the reaction CCHNHC* → CCHNC* + H* on Ni(111); RPBE//rev-vdW-DF2 (remark: not checked against measurements); Δ_rE for separately adsorbed species: 0.08 eV
breakup of surface-bound TiNCl into surface-bound TiCl and N fragments on (100)-oriented, N/Ti-terminated TiN; rev-vdW-DF2 (remark: this method puts whole depositions too far uphill); Δ_rE for separately adsorbed species: 2.94 eV
bond-breaking step HCOOH* → COOH* + H* on chlorine-precovered molybdenum (110), 5.3 Cl nm⁻², slab area 1.12 × 10⁻¹⁴ cm² per cell; r2SCAN+rVV10//rev-vdW-DF2 (remark: not checked against measurements; the layer rearranges into a higher form than its reference, and a lower one may exist); Δ_rE for separately adsorbed species: -0.71 eV
dissociation of adsorbed C2H4 into 2 adsorbed CH2 on the Si-terminated tetragonal MoSi2(112) surface; rev-vdW-DF2 (remark: not checked against measurements); Δ_rE for separately adsorbed species: 0.15 eV
conversion of adsorbed Al(CH3)3Br and adsorbed TaBr4 into adsorbed Al(CH3)2Br and adsorbed Ta(CH3)Br4 on Al-terminated Al3Ta(110); r2SCAN+rVV10//rev-vdW-DF2 (remark: this method puts whole depositions too far uphill); Δ_rE for separately adsorbed species: 0.00 eV
dissociation of adsorbed CCHCHCHC into adsorbed CHCHC and CHC on the Si-terminated TaSi2(10-12) surface; rev-vdW-DF2 (remark: not checked against measurements; the surface itself rearranges); Δ_rE for separately adsorbed species: -0.65 eV
reaction Sc(CH3C(CH2)CH3)Cp2* → ScCp2* + CH3C(CH2)CH3* on Al/Sc-terminated Al3Sc(111); r2SCAN+rVV10//rev-vdW-DF2 (remark: this method puts whole depositions too far uphill); Δ_rE for separately adsorbed species: -0.60 eV
iodine loss from adsorbed SiI3 (SiI3* → SiI2* + I*) on the Si/Ti-terminated C54-TiSi2(131) slab with bulk axes a < b < c; rev-vdW-DF2 (remark: not checked against measurements); Δ_rE for separately adsorbed species: -0.37 eV
reaction Al(iPr-amd)(C2H5)2* → Al(iPr-amd)(C2H5)* + C2H5* on Al/Ni-terminated NiAl(110), iPr-amd: N,N'-diisopropylacetamidinate; optB88-vdW//rev-vdW-DF2 (remark: this method puts whole depositions too far uphill); Δ_rE for separately adsorbed species: -0.30 eV
bare Ru(0001), reaction RuO4 → RuO3* + O* at a full inhibitor layer of (dimethylamino)trimethylsilane (bound by SiMe3(NMe2) → SiC5H14N* + ½ H2; 1.9 per nm²), 1.57 nm² cell; r2SCAN+rVV10 (remark: not checked against measurements; the inhibitors move aside, over an unknown barrier); reaction energy with the products still adsorbed, referenced to the separated reactants: -4.75 eV
the reaction SiF2* → SiF* + F* on Ni-terminated δ-Ni2Si(100) (axes b < a < c); optB88-vdW//rev-vdW-DF2 (remark: not checked against measurements); Δ_rE for separately adsorbed species: 0.54 eV
PtCl2(CO)2_ads + SiI3_ads → PtCl(CO)2_ads + SiClI3_ads over PtSi(011) with Si termination (cell axes b < a < c); optB88-vdW//rev-vdW-DF2 (remark: this method puts whole depositions too far uphill; a pose with a barely broken bond is lower; a bond is so stretched that an adsorbate may be little more than its pieces); Δ_rE for separately adsorbed species: 0.28 eV
cleavage of hydrogen from surface-bound RuH(PF3)3, with Ru(PF3)3 and H both staying adsorbed, on RuAl(100) terminated by aluminum; RPBE//rev-vdW-DF2 (remark: this method puts whole depositions too far uphill); Δ_rE for separately adsorbed species: -0.57 eV
Si(001)-(2×1) with no spectator adsorbates around the reaction site, reaction BCl* → B* + Cl* (decomposition of an adsorbed fragment; the group's Cl moves to a surface Si atom that is two bonds from its site) bridging the two atoms of one dimer (Si and Si), slab model with a 2.36 nm² lateral cell; r2SCAN+rVV10 (remark: not checked against measurements); net energy change on reaction, ΔE: 0.55 eV
the reaction CH* + O* → OH* + C* on Rh(111); optB88-vdW//rev-vdW-DF2 (remark: not checked against measurements); Δ_rE for separately adsorbed species: 0.61 eV
WSi2(112) surface reaction WCl5* → WCl4* + Cl* (tetragonal structure, Si-terminated slab, 14.5 at./nm² of preadsorbed Si), slab area 1.24 × 10⁻¹⁴ cm² per cell; rev-vdW-DF2 (remark: this method puts whole depositions too far uphill; the surface itself rearranges; an adsorbed state may be short-lived; the search may have missed a lower arrangement of the layer); Δ_rE for separately adsorbed species: -0.83 eV
surface reaction MoO(NH)Cl(ads) → MoO(HCl)N(ads) on Mo/N-terminated β-Mo2N(001); rev-vdW-DF2 (remark: this method puts whole depositions too far uphill); Δ_rE for separately adsorbed species: 2.00 eV
amorphous Si3N4 with NH2 and NH surface densities of 4.3 and 4.3 nm⁻², etch step (*N)3Si(NH2) + HF(g) → (*N)3SiF + NH3(g) (HF replacing NH2), at the silicon atom originally bound to nitrogen at 1.73, 1.73, 1.79 and 1.79 Å, with the 1.73 Å bond being cleaved, 1.16 nm² slab model; rev-vdW-DF2//r2SCAN+rVV10 (remark: not checked against measurements; its edge-sharing tetrahedra may be unusually reactive; one patch of a glass that a learned potential made; one site of one small amorphous model; the surface is metastable, as it has a lower form); ΔE_rxn with reactants and products at infinite separation: -1.00 eV; adsorbed product complex energy with respect to the isolated reactants: -1.47 eV; desorption energy of the gas-phase product: 0.47 eV
bare Nb(110), reaction MoCl5 → MoCl4* + Cl* (dissociative adsorption), 1.23 nm² cell; r2SCAN+rVV10 (remark: not checked against measurements; other bonds change too); reaction energy ΔE, separated reactants → product: -10.3 eV
fluorinated β-Ga2O3(010), with 11.6 F per nm², ligand transfer F* + Zn(C2H5)2 → C2H5* + ZnF(C2H5), which hands C2H5 to a top Ga atom (originally bonded to 3 F and 2 O), 1.37 nm² cell; r2SCAN+rVV10 (remark: not checked against measurements; the surface is metastable, as it has a lower form); final-state energy before desorption, relative to the separated reactants: -2.08 eV; energy of the separated products relative to the separated reactants, in the most stable surface configuration found: -0.28 eV
W(110) surface, no adsorbates or surface termination groups, reaction MoF6 → MoF5* + F* (dissociative adsorption), slab model with a 1.13 nm² lateral cell; rev-vdW-DF2//r2SCAN+rVV10 (remark: not checked against measurements; other bonds change too); reaction energy ΔE, separated reactants → product: -5.08 eV
clean Si(001)-2×1, strained by −3.0% in its plane, reaction Ga (adatom) + Si (top layer) → Ga (top layer) + Si (adatom) (an adatom's exchange into the top layer), 2.22 nm² cell; RPBE//r2SCAN+rVV10 (remark: not checked against measurements; a bare dimer is flat rather than buckled in some state); net energy change on reaction, ΔE: 0.73 eV
cleavage of hydrogen from surface-bound CH3NH2, with CH3NH and H both staying adsorbed, on NiSi2(111) terminated by silicon; rev-vdW-DF2 (remark: not checked against measurements); Δ_rE for separately adsorbed species: -0.19 eV
reaction Ru(acac)2(CO)2* → Ru(acac)2(CO)* + CO* on Ru/Si-terminated CsCl-type RuSi(110), acac: acetylacetonate; rev-vdW-DF2 (remark: this method puts whole depositions too far uphill); Δ_rE for separately adsorbed species: -1.42 eV
the reaction cyclo[CH(O)CHCHCHCH]* → (Cp)* + O* on Ir(211); RPBE//rev-vdW-DF2 (remark: not checked against measurements); Δ_rE for separately adsorbed species: -0.90 eV
a-SiO2 (4.1 OH/nm²), reaction [C4H10O3P]* + Mo(CO)6 → [C4H10O3P]Mo(CO)5* + CO at a full inhibitor layer of butylphosphonic acid (bound by BuPO3H2 + OH* → PC4H10O3* + H2O; 3.4 per nm²), less one molecule per cell,, 1.45 nm² of surface per supercell; rev-vdW-DF2//r2SCAN+rVV10 (remark: not checked against measurements; one patch of a glass that a learned potential made; the slab has a lower form); reaction energy with the products still adsorbed, referenced to the separated reactants: 0.03 eV
hydroxylated monoclinic ZrO2 (-111) surface with a bridging OH density of 4.5 nm⁻², reaction O-H* + MoO2Cl2 → O-MoO2Cl* + HCl at a full inhibitor layer of (dimethylamino)trimethylsilane (bound by SiMe3(NMe2) + H* → SiC3H9* + C2H7N; 3.0 per nm²), 1.33 nm² of surface per supercell; optB88-vdW//r2SCAN+rVV10 (remark: not checked against measurements); reaction energy between isolated reactants and isolated products: 0.44 eV
cleavage of hydrogen from surface-bound CH2CHCH, with CHCHCH and H both staying adsorbed, on CoSi2(111) terminated by silicon; RPBE//rev-vdW-DF2 (remark: not checked against measurements); Δ_rE for separately adsorbed species: 0.08 eV
non-crystalline HfSiO4, reaction Hf-O + H2O → Hf-OH + H-O of one molecule with one Hf-O bond, for cleavage of one typical Hf–O bond of length 1.98 Å, Hf center bound to 6 O, departing O bound to 1 Si and 1 Hf, Hf–O–Si angle 134°; PBE0-D3(BJ) on r2SCAN+rVV10 geometries (remark: the same calculation in r2SCAN+rVV10 missed its lab check on reaction energies; a learned potential made the glass; other bonds change too; the search is unsure in glasses with a metal; the attacked bond doesn't fully break); ΔE_rxn (vs. free molecule + empty glass, negative = favourable): 0.15 eV
reaction cyclo[CH(Si)CHCHCHCH]* → (Cp)* + Si* on Si-terminated IrSi(011) (axes b < a < c); r2SCAN+rVV10//rev-vdW-DF2 (remark: not checked against measurements); Δ_rE for separately adsorbed species: -0.02 eV
cleavage of hydrogen from surface-bound SiH3OH, with SiH2OH and H both staying adsorbed, on Mo5Si3(110) terminated by silicon; rev-vdW-DF2 (remark: not checked against measurements); Δ_rE for separately adsorbed species: -0.68 eV
the reaction CH2NH2* → CH2NH* + H* on Co(0001); optB88-vdW//rev-vdW-DF2 (remark: not checked against measurements); Δ_rE for separately adsorbed species: -0.20 eV